Task: estimate the r²SCAN+rVV10 result for one Ga atom on a perfect, vacancy-free 1T-TiS2 ML sheet (freestanding) (remark: this method missed its lab check).
Answer: binding energy at the most stable site, relative to the free atom (positive = bound) 2.99 eV, transition-state energy relative to the isolated atom, for passage through the sheet 0.24 eV, lowest-energy-site energy with respect to bulk gallium 0.05 eV and energy relative to bulk Ga at the transition state for passing through 3.27 eV

Task: estimate the PBEsol on rescaled r²SCAN geometries result for the substitutional Mg-S pair (both on Cu sites) in Cu (Fm-3m, no. 225) (3.48 Å pair in a 108-site cell, parent sites 3.57 Å apart, 4 host atoms common to both first shells) (remark: the same calculation in r2SCAN missed its lab check on indium's pairs in Cu and Ag).
Answer: pair binding energy (positive when binding is favorable) -0.022 eV

Q: What does HSE06+rVV10 on r²SCAN+rVV10 geometries give for single Rh atom on suspended h-BN monolayer with a tetravacancy centred on one N whose 6 edge atoms are substituted by O (remark: the same calculation in r2SCAN+rVV10 missed its lab check)?
A: The binding energy at the most stable site, relative to the free atom (positive = bound) is 0.68 eV, the transition-state energy relative to the isolated atom, for passage through the sheet is -0.30 eV, the energy of the lowest-energy site referenced to the adatom on the pristine sheet is 0.28 eV and the energy at the top of the pass-through path measured from the adatom state on the pristine monolayer is 0.66 eV.

Task: estimate the RPBE on r²SCAN+rVV10 geometries result for one Cu atom on free-standing monolayer 1H-WSe2 with two neighbouring Se vacancies in the upper face (remark: the same calculation in r2SCAN+rVV10 missed its lab check).
Answer: binding energy at the most stable site, relative to the free atom (positive = bound) 2.28 eV, transition-state energy relative to the isolated atom, for passage through the sheet 0.87 eV, energy of the lowest-energy site referenced to the adatom on the pristine sheet -1.83 eV and energy at the top of the pass-through path measured from the adatom state on the pristine monolayer 1.32 eV

Task: estimate the RPBE on r²SCAN+rVV10 geometries result for single Zn adatom on a free-standing pristine hexagonal SiO2 bilayer (remark: the same calculation in r2SCAN+rVV10 missed its lab check).
Answer: binding energy at the most stable site, relative to the free atom (positive = bound) -0.12 eV and transition-state energy relative to the isolated atom, for passage through the sheet 1.77 eV

Q: What does r²SCAN+rVV10 give for one Y atom on free-standing pristine monolayer 1H-MoS2 (remark: this method missed its lab check)?
A: The binding energy at the most stable site, relative to the free atom (positive = bound) is 2.64 eV, the transition-state energy relative to the isolated atom, for passage through the sheet is 1.73 eV, the lowest-energy-site energy with respect to bulk yttrium is 1.69 eV and the energy relative to bulk Y at the transition state for passing through is 6.07 eV.

Task: estimate the rev-vdW-DF2 on r²SCAN+rVV10 geometries result for one Cr atom on a perfect, vacancy-free 1T-PtS2 ML sheet (freestanding) (remark: the same calculation in r2SCAN+rVV10 missed its lab check).
Answer: binding energy at the most stable site, relative to the free atom (positive = bound) 3.02 eV and transition-state energy relative to the isolated atom, for passage through the sheet -0.83 eV

Q: What does RPBE on r²SCAN+rVV10 geometries give for an isolated Sr atom on unsupported graphene with a tetravacancy centred on one C site, its three neighbours also missing (remark: the same calculation in r2SCAN+rVV10 missed its lab check)?
A: The binding energy at the most stable site, relative to the free atom (positive = bound) is 3.07 eV, the transition-state energy relative to the isolated atom, for passage through the sheet is -0.54 eV, the energy of the lowest-energy site referenced to the adatom on the pristine sheet is -2.71 eV and the energy at the top of the pass-through path measured from the adatom state on the pristine monolayer is -0.18 eV.